| crystal | space group | functional | result |
|---|---|---|---|
| beta-AlCuO2 | - | PBEsol | conduction-band effective mass 0.64 m0 |
| orthorhombic Al | Cmcm | PBEsol | average DOS within approximately ±0.2 eV of the Fermi level 0.392 states/eV per atom; average Fermi velocity 12.87 10⁵ m/s |